Computed values

Within optB88-vdW//r2SCAN+rVV10, the reaction O-H* + WCl5 → O-WCl4* + HCl at a full inhibitor layer of aniline (bound by aniline + OH* → C6H6N* + H2O; 4.5 per nm²), less one molecule per cell, on amorphous Al₂O₃ with 7.2 OH/nm² (slab cell with a surface area of 1.11 nm²) (remark: not checked against measurements; a surface atom is drawn up, over an unknown barrier; an unconfirmed saddle; one patch of a glass that a learned potential made; the slab has a lower form) is found to have a transition-state energy (relative to the separated reactants) of 0.94 eV, an activation barrier (from the adsorbed state) of 1.76 eV and a shift of the transition-state energy by the inhibitor (inhibited less uninhibited surface, each at its best site) of 2.35 eV. Within LAK on r2SCAN geometries, an O atom (bonded to 1 In and 2 Ga; 1.61 Å from the defect) at interstitial H (charge -1; as a hydroxyl; nearest metals Ga at 2.4 Å, Ga at 2.5 Å, Ga at 2.5 Å, Ga at 2.8 Å and In at 2.9 Å) in amorphous InGaO_x (In/Ga = 1/1) (remark: such values missed their lab check; a learned potential made the glass; it may ionize in a larger cell; metals trap two of the electrons, and in HSE06 such forms are almost never as stable as charge +1; includes a lasting rearrangement of the glass) is found to have a quadrupole coupling C_Q of ¹⁷O of 3.80 MHz. the gas-phase electron–NH₂OH collision process yielding the H₂NO⁺ fragment ion, a neutral H atom and 2 free electrons (parent molecule: hydroxylamine) was studied in ωB97M-V//ωB97X-D3(BJ), where its thermochemical threshold energy at 0 K equals 12.34 eV. The band of the Si-O stretch of OH bonded to Si (mixed with the motion of the slab's own bonds; one mode per cell) at the reacting site before the step O-SiH2I* + H2O → O-SiH2(OH)* + HI (earlier: SiH2I2 binds at O-H and loses I as HI) on SiO₂(101) (α-cristobalite, 4.9 single silanols/nm²) (A_cell = 1.6 nm²) was studied in rev-vdW-DF2, where its mean length of the stretching bonds equals 1.640 Å. The etch step *WCl + *Cl → WCl2(g) (the W is an adatom, and takes Cl from the terrace) on W(110) with 0.9×10¹⁴ Cl/cm² on its terrace (A = 1.13 nm² per surface cell) was studied in rev-vdW-DF2//r2SCAN+rVV10 (remark: not checked against measurements), where its reaction energy (to the adsorbed products, before desorption) equals -0.09 eV. Within harmonic transition-state theory on r2SCAN+rVV10//rev-vdW-DF2, the elementary step MoO₂Cl₂* → MoOCl₂* + O* on Si-covered Mo(110) with 10.7 preadsorbed Si atoms per nm² (lateral cell area: 1.12 nm²) (remark: the same calculation in rev-vdW-DF2 missed its lab check on clean surfaces' barriers; the barrier may be too high, as the path starts above the reactants' lowest state; the saddle has no imaginary mode on a rigid slab; the surface itself rearranges; may be too fast, as any rise to the separated fragments isn't counted) is found to have a log10 of the reaction probability per collision from the gas (300 °C) of 0.0. An O atom (bonded to 4 In at 2.09 to 2.46 Å) in amorphous oxide with a metal composition of In:Ga:Zn = 4:1:1 (defect-free quenched configuration #3) was studied in HSE06 on r2SCAN geometries (remark: such values missed their lab check; a learned potential made the glass), where its quadrupole coupling C_Q of ¹⁷O equals 3.87 MHz. the Si–N bond-breaking reaction between OH⁻ and a cluster mimicking silicon nitride (Si(NH₂)F₂-NHSiH₃) under aqueous conditions (plus 3 explicit H2O, etchant conc. 1 M, proceeding associatively on a path other than the lowest found) was studied in r2SCAN-D4/SMD//B3LYP-D4 (remark: this method missed its lab check; ωB97M-V's Si-N barriers are far below those from measured etch rates), where its Gibbs energy barrier at 25 °C (largest rise from the reactants or any minimum reached first) equals 47.7 kJ/mol. Within scalar-relativistic r2SCAN, a single gas-phase pair of neutral Ag and Bi atoms (Φ = V/V_C, with V_C the bare-nucleus Coulomb repulsion, lowest electronic state found) (remark: not checked against measurements; lacks spin-orbit coupling, which matters here) is found to have a screening function (2 Å apart) of 9.02e-05, a screening function (2.2 Å apart) of -8.22e-06 and a screening function (2.4 Å apart) of -5.46e-05. Within ωB97M-V/SMD//B3LYP-D4 with no outer waters, [RuF₂(OH)₂(H₂O)₂] in aqueous solution (octahedral, spin multiplicity 3) is found to have a HOMO energy of -10.059 eV, a LUMO energy (may be a diffuse state) of -1.029 eV, a continuum solvation energy of -186.5 kJ/mol and a dipole moment of 10.52 D. Within ωB97M-V/SMD//B3LYP-D4, the aqueous Si(OH)₃-CH₂CH₂SiH₃ + F⁻ reaction (Si-C cleavage, SiC or SiCO cluster model) (3 additional explicit water molecules, 1 M etchant, associative mechanism) (remark: this method missed its lab check) is found to have an electronic energy of the reactant complex relative to the separated reactants of -59.5 kJ/mol, an electronic energy of the first transition state relative to the separated reactants (Si-F forms) of -20.5 kJ/mol, an electronic energy of the intermediate relative to the separated reactants (adduct) of -36.4 kJ/mol, an electronic energy of the second transition state relative to the separated reactants (Si-C breaks and H transfer) of 99.1 kJ/mol and an electronic energy of the product complex relative to the separated reactants of -134.5 kJ/mol. An O atom (of a hydroxyl; neighbours Zn at 1.96 Å (which has 4 O), In at 2.13 Å (5 O); H at 0.966 Å; 0.97 Å from the defect) at interstitial H (charge +1; as a hydroxyl; nearest metals Zn at 2.5 Å, In at 2.7 Å, Ga at 3.2 Å, Ga at 3.4 Å and Zn at 3.5 Å) in low-density a-InGaZnO₄ model with ρ = 5.24 g·cm⁻³ was studied in r2SCAN ΔSCF (remark: a learned potential made the glass; without the cell's charged background, about 0.2 eV higher per unit of positive charge), where its core-level O 1s binding-energy shift (relative to its element's mean in the defect-free film) equals 1.56 eV. Ru_N in divanadium nitride (P3̄1m, #162) (energetically preferred site among the inequivalent ones) was studied in optB86b-vdW on r2SCAN geometries (remark: not checked against measurements), where its solution energy (against bulk Ru and N2) equals 6.70 eV. a rutile TiO₂ supercell (8 formula units) containing 1 interstitial H plus 1 Y substituting for Ti (most stable ordering identified (P1), optimized at zero stress, undistorted rutile axes labeled so that a ≤ b) was studied in PBEsol on r2SCAN+rVV10 geometries (remark: not checked against measurements), where its mean Born effective charge of O along a equals -2.77 e, its mean Born effective charge of O along b equals -2.81 e, its mean Born effective charge of O along c equals -3.26 e, its mean Born effective charge of H along a equals 0.85 e, its mean Born effective charge of H along b equals 0.45 e and its mean Born effective charge of H along c equals 0.35 e. Within r2SCAN+rVV10, a single Mo adatom on Ta(110) under 3% of biaxial tension is found to have a distance to the nearest Ta atom (at the easiest hop's saddle) of 2.42 Å, a height above the clean surface's outermost atom (at the easiest hop's saddle) of 1.81 Å, a Bader charge (at the easiest hop's saddle) of -0.44 e and a magnitude of its Hirshfeld spin moment (at the easiest hop's saddle) of 0.90 μB. Within HSE06 on r2SCAN geometries, an H atom (neighbours Zn at 1.71 Å (which has 3 O), In at 1.84 Å (5 O); nearest O at 2.43 and 2.69 Å) at interstitial H (charge -1; as H on metal; nearest metals Zn at 1.7 Å, In at 1.8 Å, In at 2.7 Å, Zn at 3.3 Å and In at 3.4 Å) in amorphous oxide with a metal composition of In:Ga:Zn = 1:3:6 (remark: such values missed their lab check, which had only other elements; a learned potential made the glass; usually not the lowest form at this charge) is found to have a quadrupole coupling C_Q of ²H of 0.076 MHz and a field-gradient asymmetry η of 0.18. Within transition-state theory on optB88-vdW//r2SCAN+rVV10, the reaction RuO4 → RuO3* + O* at a full inhibitor layer of aniline (bound by aniline → C6H6N* + ½ H2; 1.9 per nm²), less one molecule per cell, on clean Ru(0001) (1.57 nm² slab cell, gas phase at 10 Pa) (remark: not checked against measurements; an unconfirmed saddle; its electronic state is in doubt; with estimated vibrations) is found to have a log10 of the net rate per site in s⁻¹, ignoring competing reactions (150 °C) of 4.3, a log10 of the net rate per site in s⁻¹, ignoring competing reactions (250 °C) of 4.3 and a log10 of the net rate per site in s⁻¹, ignoring competing reactions (350 °C) of 4.2. Within r2SCAN-D4//ωB97X-D3(BJ), the IrCl(CO)₂···SiH₂Cl₂ precursor complex on the gas-phase oxidative-addition pathway to Ir(SiH₂Cl)Cl₂(CO)₂ (singlet state) (remark: not checked against measurements) is found to have an enthalpy at 298 K relative to the separated reactants of -59.6 kJ/mol. Within r2SCAN+rVV10, the band of the torsion of CH3 bonded to N (mixed with the rock of CH3 bonded to N; the higher in wavenumber of 2 such; 2 modes per cell) at the reacting site after the step N-H* + HfCp(NMe2)3 → N-Hf(C5H5)(NMe2)2* + HNMe2 on β-Si₃N₄(0001) with 6.0 NH₂/nm² and 6.0 NH/nm² (A_cell = 1.5 nm²) (remark: not checked against measurements; the product may have lower forms; less sure, as it couples to atoms that were held) is found to have an infrared intensity (per cell, field normal to the surface) of 9.7 km/mol. Within HSE06 on r2SCAN geometries, a Zn atom (bonded to 4 O; 2.98 Å from the defect) at interstitial H (charge +1; as a hydroxyl; nearest metals Zn at 2.5 Å, Zn at 2.5 Å, Zn at 2.6 Å, Zn at 2.7 Å and Zn at 2.8 Å) in amorphous InZnO_x (In/Zn = 1/5) (remark: such values missed their lab check; a learned potential made the glass; includes a lasting rearrangement of the glass) is found to have a quadrupole coupling C_Q of ⁶⁷Zn of 14.0 MHz. V_O defect in a stack of a-HfO₂ sandwiched between TaN(001) electrodes, with added O at an areal density of 4.8 nm⁻² (at interface 2, 2.0 Å away from the last atomic plane of the electrode, bonded to 2×Hf and 1×Ta, 8.0×10¹³ cm⁻²) was studied in r2SCAN (remark: one site in one model; the defect moves or rebonds away from this site), where its number of Bader electrons that the electrode gains from the defect equals 1.18 and its shortest distance across the vacancy, Hf-Ta equals 3.18 Å. Within r2SCAN with half a core hole, an O atom (of a hydroxyl; neighbours In at 2.20 Å (which has 5 O), In at 2.27 Å (6 O), In at 2.42 Å (6 O); H at 0.970 Å; 0.97 Å from the defect) at interstitial H (charge +1; as a hydroxyl; nearest metals In at 2.6 Å, In at 2.7 Å, In at 2.7 Å, Zn at 2.8 Å and Ga at 3.2 Å) in amorphous In-Ga-Zn oxide (In:Ga:Zn = 2:1:1) (1 eV broadening, energy scale calibrated to ZnO's measured peak) (remark: not checked against measurements; a learned potential made the glass) is found to have a peak cross-section of the O K-edge absorption (1st of 4 peaks) of 1.14 Mb, a peak cross-section of the O K-edge absorption (2nd of 4 peaks) of 0.81 Mb, a peak cross-section of the O K-edge absorption (3rd of 4 peaks) of 1.00 Mb and a peak cross-section of the O K-edge absorption (4th of 4 peaks) of 0.61 Mb. the I-transfer step from adsorbed CH₃CH₂I to the Ir(111) surface, CH₃CH₂I* → C₂H₅* + I* was studied in rev-vdW-DF2 (remark: this method missed its lab check; further bonds break past the saddle), where its activation barrier from the adsorbed reactant equals 0.21 eV and its energy of the transition state relative to the gas-phase reactant equals -0.96 eV. water-induced Ge–Sn bond scission in aqueous Ge(OH)₃-SnH₃ (a molecular model of GeSn) (pure water, 3 explicit water molecules added, via the associative pathway) was studied in LC-ωPBE-D3(BJ)/SMD//B3LYP-D4 (remark: this method missed its lab check), where its Gibbs energy barrier at 25 °C (largest rise from the reactants or any minimum reached first) equals 141.1 kJ/mol and its log10 of the Eyring rate per bond in s⁻¹ (25 °C, in pure water) equals -11.9. Within ωB97M(2)//PBE0-D3(BJ), the gas-phase reaction BiH2(NHtBu) → BiH2(NH2) + Me2C=CH2 (remark: not checked against measurements) is found to have a reaction enthalpy at 298 K of 68.4 kJ/mol. Within transition-state theory on ωB97M-V//r2SCAN+rVV10, the reaction [C4H9S]* + Ru(EtCp)2 → EtCp* + [C4H9S]Ru(EtCp)* (Ru(EtCp)2 = bis(ethylcyclopentadienyl)ruthenium) at a full inhibitor layer of butanethiol (bound by BuSH + OH* → C4H9S* + H2O; 3.0 per nm²), less one molecule per cell, on hydroxylated (1̄11) surface of monoclinic ZrO₂, with 4.5 bridging OH groups per nm² (1.33 nm² slab cell, gas phase at 10 Pa) (remark: not checked against measurements; from a constrained structure, not a true saddle; with estimated vibrations) is found to have a log10 of the rate constant of the reaction from the adsorbed state in s⁻¹ (250 °C) of -9.9. Within HSE06, B2 RuGa (Pm-3m) (remark: not checked against measurements; this method has a lower state, which isn't used) is found to have a product ρλ of resistivity and mean free path (constant mean free path) of 6.19 ×10⁻¹⁶ Ω m². The reaction [C4H9O3P]H* + Hf(NMe2)4 → [C4H9O3P]Hf(NMe2)3* + HNMe2 (Hf(NMe2)4 = tetrakis(dimethylamido)hafnium) at a full inhibitor layer of butylphosphonic acid (bound by BuPO3H2 → PC4H10O3* + ½ H2; 5.4 per nm²) on clean Cu(111) (1.48 nm² slab cell, gas phase at 10 Pa) was studied in transition-state theory on r2SCAN+rVV10 (remark: not checked against measurements; from a constrained structure, not a true saddle; with estimated vibrations), where its Arrhenius activation energy of the reaction from the adsorbed state (250 °C) equals 2.82 eV, its log10 of the prefactor of the reaction from the adsorbed state in s⁻¹ (250 °C) equals 9.9, its log10 of the rate constant of the reaction from the adsorbed state in s⁻¹ (250 °C) equals -17.3 and its log10 of the reaction probability per collision (250 °C) equals -32.3. Within r2SCAN+rVV10, the reaction B-N + H2O → B-OH + H-N of one molecule with one B-N bond in amorphous SiBCN with 8 at.% H (Si₂₈B₂₄N₅₄C₈H₁₀ model) (unreacted host alone, one representative scissile bond (1.43 Å), target B centre bound to 3 N, leaving-group N bound to 3 B at 111° and 123° to the scissile bond) (remark: the glass is a bond-switching model) is found to have a Bader charge of the attacked B of 2.26 e and a Bader charge of the leaving N of -2.26 e. Within r2SCAN, V on Si's site in 4H-SiC (P63mc) (4H polytype, quasi-cubic (k) Si site, charge -1, 2 unpaired electrons) is found to have an on-site force constant of V (softest direction) of 15.2 eV/Å², an on-site force constant of V (intermediate direction) of 20.7 eV/Å² and an on-site force constant of V (stiffest direction) of 20.7 eV/Å². H atom transfer from adsorbed CH₃C to the Si-terminated NiSi₂(111) surface, leaving CH₂C* was studied in RPBE//rev-vdW-DF2, where its activation barrier from the adsorbed reactant equals 1.07 eV. The reaction Si-C + H2O → Si-OH + H-C of one molecule with one Si-C bond in hydrogenated amorphous silicon carbide (SiC:H) with 42% H (modelled as Si40C44H60) (mean over 3 typical bonds) was studied in r2SCAN on r2SCAN+rVV10 geometries (remark: the same calculation in r2SCAN+rVV10 missed its lab check on reaction energies; the glass is a bond-switching model), where its reaction energy (from the free gas and the empty glass, negative if favourable) equals 0.81 eV.